Calculated properties

formula & case & method & remark & Arrhenius activation energy of the forward reaction at 250 °C [eV] & log10 of the forward rate constant in s⁻¹ at 250 °C \\
\hline
NH$_2$/NH-terminated amorphous Si$_3$N$_4$ (4.3 NH$_2$/nm², 4.3 NH/nm²) & reaction C2H7ClNSi* + H* → C2H8ClNSi at a full inhibitor layer of dichlorodimethylsilane (bound by SiMe2Cl2 + H* → SiC2H6Cl* + HCl; 2.6 per nm²), 1.16 nm² cell & transition-state theory on optB88-vdW//r2SCAN+rVV10 & r2SCAN+rVV10 missed its lab check on layers' densities and losses; its edge-sharing tetrahedra may be unusually reactive; one patch of a glass that a learned potential made; the products lie above the transition state; the slab has a lower form & 2.24 & -8.5 \\